Simulation summary

HfO2 in the amorphous state, one He atom, deepest energy well in a single cell, centered 2.31 Å from the closest atom of the undisturbed matrix, with a closest contact of 2.39 Å between He and O by r2SCAN on r2SCAN+rVV10 geometries (remark: not checked against measurements; a learned potential made the glass) → gas insertion energy E_ins (w.r.t. the free gas, negative for binding) 0.28 eV
AuAl2 (Fm-3m), F trapped at a vacancy of Al, F next to 1 Al, including the vacancy's formation, F taken from HF with release of H2, removed Al referred to the pure element by PBEsol on rescaled r2SCAN geometries (remark: not checked against measurements; it has a very soft mode at the vacancy, so its vibrations are rough) → energy of solution corrected for zero-point vibrations using r2SCAN frequencies 2.13 eV
CuAl2 (I4/mcm), Br trapped at a vacancy of Cu, Br next to 6 Al and 2 Cu, one Al atom moved from its own site to a site of Cu, including the vacancy's formation, Br taken from HBr with release of H2, removed Cu referred to the pure element by PBEsol on rescaled r2SCAN geometries (remark: not checked against measurements) → dissolution energy neglecting zero-point vibrations 2.87 eV, energy of solution corrected for zero-point vibrations using r2SCAN frequencies 2.87 eV
TiSi2 (No. 70), platinum-on-silicon substitution, chemical-potential range limited by precipitation of the pure elements or by vacancies forming spontaneously, without other compounds as competing phases by DFT (r2SCAN) (remark: not checked against measurements) → solution energy of Pt under Ti-rich conditions, relative to bulk Pt -0.12 eV, solution energy of Pt under Si-rich conditions, relative to bulk Pt 0.68 eV
Mo_i in amorphous AlN, q = +2 e, Fermi level in mid-gap, arithmetic mean over the global-minimum sites of the cells by DD-PBE0 on r2SCAN geometries (remark: not checked against measurements; a learned potential made the glass) → formation energy with μ_Mo set to the energy of an isolated Mo atom -2.24 eV
hydrogenated amorphous silicon carbonitride (SiCN:H) with 39% H (modelled as Si36N22C28H54), one H2 molecule, at one cell's lowest site, centred 2.61 Å from the nearest atom of the undisturbed glass, closest contact H to H 2.62 Å by PBE0-D3(BJ) on r2SCAN+rVV10 geometries (remark: not checked against measurements; the glass is a bond-switching model) → gas insertion energy E_ins (w.r.t. the free gas, negative for binding) -0.13 eV
methylated silica glass (SiCOH) with three Si atoms per methyl group (simulation cell Si30C10O55H30), one CO2 molecule, deepest energy well in a single cell, centered 2.32 Å from the closest atom of the undisturbed matrix, with a closest contact of 2.48 Å between O and H by rev-vdW-DF2 on r2SCAN+rVV10 geometries (remark: not checked against measurements; the glass is a bond-switching model) → gas insertion energy E_ins (w.r.t. the free gas, negative for binding) -0.34 eV
Cu (No. 225), carbon interstitial defect, lowest-energy site, C coordinated by 6 Cu, C from CH4 with H2 released by DFT (r2SCAN) (remark: this method missed its lab check on heats of solution) → dissolution energy neglecting zero-point vibrations 3.94 eV, zero-point-corrected energy of solution ΔE_sol 3.38 eV
fluorosilicate glass (SiOF) with 7% F (modelled as Si36F8O68), one Ar atom, at one cell's lowest site, centred 3.44 Å from the nearest atom of the undisturbed glass, closest contact Ar to O 3.45 Å by r2SCAN+rVV10 (remark: not checked against measurements; the glass is a bond-switching model) → gas insertion energy E_ins (w.r.t. the free gas, negative for binding) -0.24 eV, zero-point energy (ZPE) contribution to the energy of solution 0.01 eV
amorphous SiOCN with 11% H (modelled as Si40O40N18C10H14), one Ar atom, at one cell's lowest site, centred 2.83 Å from the nearest atom of the undisturbed glass, closest contact Ar to H 2.83 Å by r2SCAN on r2SCAN+rVV10 geometries (remark: not checked against measurements; the glass is a bond-switching model) → gas insertion energy E_ins (w.r.t. the free gas, negative for binding) -0.09 eV
amorphous Si2N2O, one triplet O2 molecule, at one cell's lowest site, centred 2.58 Å from the nearest atom of the undisturbed glass, closest contact O to O 2.54 Å by PBE0-D3(BJ) on r2SCAN+rVV10 geometries (remark: not checked against measurements; a learned potential made the glass; the search can miss sites where the gas takes an electron or reacts) → gas insertion energy E_ins (w.r.t. the free gas, negative for binding) 0.14 eV
interstitial Mg atom in a-SiO2 with an OH:Si ratio of 1:6, q = +1 e, Fermi level in mid-gap, arithmetic mean over the global-minimum sites of the cells by DD-PBE0 on r2SCAN geometries (remark: not checked against measurements; the glass is a bond-switching model) → formation energy with μ_Mg set to the energy of an isolated Mg atom -1.96 eV
HfB2 (P6/mmm), Cu on B's site, rich limits set by the pure elements or spontaneous vacancies, ignoring other compounds by RPBE on r2SCAN geometries (remark: not checked against measurements; may not be converged with the cell's size) → solution energy of Cu under Hf-rich conditions, relative to bulk Cu 1.00 eV, solution energy of Cu under B-rich conditions, relative to bulk Cu 2.46 eV
Be_i in amorphous Al2O3, charge state 0, ground-state site in each structural model, averaged over models by r2SCAN+rVV10 on r2SCAN geometries (remark: not checked against measurements; a learned potential made the glass) → solution energy referenced to bulk Be 0.63 eV, formation energy with μ_Be set to the energy of an isolated Be atom -3.25 eV
ScAl3 (No. 221), boron trapped by the aluminum vacancy, B coordinated by 4 Al and 4 Sc, vacancy formation energy included, B referenced to α-rhombohedral boron and removed Al to elemental Al by DFT (r2SCAN) (remark: not checked against measurements) → dissolution energy neglecting zero-point vibrations 2.31 eV
AlIr (No. 221), fluorine trapped by the aluminum vacancy, 8 Ir and 6 Al around F, counting Al vacancy formation relative to pure Al, F supplied by HF with loss of H2 by DFT (r2SCAN) (remark: not checked against measurements; the real crystal is probably full of vacancies, unlike this ideal one) → dissolution energy neglecting zero-point vibrations 4.30 eV, zero-point-corrected energy of solution ΔE_sol 4.22 eV
Ti3SiC2 (No. 194), tungsten-on-silicon substitution by optB86b-vdW on r2SCAN geometries (remark: not checked against measurements) → W impurity formation energy, referenced to bulk W and bulk Si 2.26 eV
TiC (Fm-3m), interstitial Zn by DFT (r2SCAN) (remark: not checked against measurements; it pushes an atom of C off its site) → solution energy of Zn relative to bulk Zn 6.06 eV
an extra Li atom in borophosphosilicate glass with three B and two P to 14 Si, charge +1, Fermi level at mid-gap, mean over cells' lowest sites by r2SCAN+rVV10 on r2SCAN geometries (remark: not checked against measurements; the glass is a bond-switching model) → solution energy referenced to bulk Li -2.58 eV, formation energy with μ_Li set to the energy of an isolated Li atom -4.20 eV
an extra In atom in hydrogenated amorphous silicon, with 10% H, charge +2, Fermi level at mid-gap, mean over cells' lowest sites by HSE06 on r2SCAN geometries (remark: not checked against measurements; a learned potential made the glass; charge or spin leaves the guest in some cells; the glass settled further in some cells) → formation energy with μ_In set to the energy of an isolated In atom -1.09 eV
SiO2 in the amorphous state, one HCl molecule, deepest energy well in a single cell, centered 3.31 Å from the closest atom of the undisturbed matrix, with a closest contact of 2.06 Å between H and O by r2SCAN on r2SCAN+rVV10 geometries (remark: not checked against measurements; a learned potential made the glass) → gas insertion energy E_ins (w.r.t. the free gas, negative for binding) -0.23 eV
an extra Cu atom in amorphous GeO2, charge -1, Fermi level at mid-gap, mean over cells' lowest sites by r2SCAN+rVV10 on r2SCAN geometries (remark: not checked against measurements; a learned potential made the glass) → solution energy referenced to bulk Cu 2.61 eV, formation energy with μ_Cu set to the energy of an isolated Cu atom -1.52 eV
Co_i in amorphous Al2O3, q = +2 e, Fermi level in mid-gap, arithmetic mean over the global-minimum sites of the cells by DD-PBE0 on r2SCAN geometries (remark: not checked against measurements; a learned potential made the glass) → formation energy with μ_Co set to the energy of an isolated Co atom -4.00 eV
AlRu (No. 221), copper-on-aluminum substitution by RPBE on r2SCAN geometries (remark: not checked against measurements) → Cu impurity formation energy, referenced to bulk Cu and bulk Al 2.22 eV
Mo2C (Pbcn), interstitial Cu by PBEsol on r2SCAN geometries (remark: not checked against measurements) → solution energy of Cu relative to bulk Cu 3.87 eV
W_i in amorphous TiSi, seeded in the largest open-volume sites and relaxed, site-averaged by PBEsol on r2SCAN geometries (remark: not checked against measurements; a learned potential made the glass) → solution energy referenced to bulk W 0.42 eV
Pt (No. 225), bound vacancy–chlorine pair, Cl coordinated by 9 Pt, vacancy formation energy included, Cl from HCl releasing H2 by PBEsol on rescaled r2SCAN geometries (remark: not checked against measurements; run without spin, though r2SCAN would give the crystal moments) → dissolution energy neglecting zero-point vibrations 3.52 eV, energy of solution corrected for zero-point vibrations using r2SCAN frequencies 3.51 eV
HfC (No. 225), copper-on-carbon substitution by DFT (r2SCAN) (remark: not checked against measurements) → defect formation energy of dissolved Cu, carbon chemical potential from diamond, Cu from its bulk 3.63 eV
extra K atom in fluorosilicate glass (SiOF) with 7% F, q = +1 e, Fermi level in mid-gap, arithmetic mean over the global-minimum sites of the cells by HSE06 on r2SCAN geometries (remark: not checked against measurements; the glass is a bond-switching model) → formation energy with μ_K set to the energy of an isolated K atom -3.47 eV
In_i in amorphous Si4O5N2, q = +1 e, Fermi level in mid-gap, arithmetic mean over the global-minimum sites of the cells by PBEsol on r2SCAN geometries (remark: not checked against measurements; a learned potential made the glass) → solution energy referenced to bulk In 0.73 eV, formation energy with μ_In set to the energy of an isolated In atom -2.00 eV
extra La atom in H-free amorphous silicon oxycarbide with 9% C, q = +3 e, Fermi level in mid-gap, arithmetic mean over the global-minimum sites of the cells by DFT (r2SCAN) (remark: not checked against measurements; the glass is a bond-switching model) → solution energy referenced to bulk La -0.33 eV, formation energy with μ_La set to the energy of an isolated La atom -4.26 eV
AlN in the amorphous state, one H2O molecule, deepest energy well in a single cell, centered 2.48 Å from the closest atom of the undisturbed matrix, with a closest contact of 1.62 Å between H and N by r2SCAN+rVV10 (remark: not checked against measurements; a learned potential made the glass; bonds of the glass change; for the intact gas, which may also react with the glass) → gas insertion energy E_ins (w.r.t. the free gas, negative for binding) -0.31 eV, zero-point energy (ZPE) contribution to the energy of solution 0.09 eV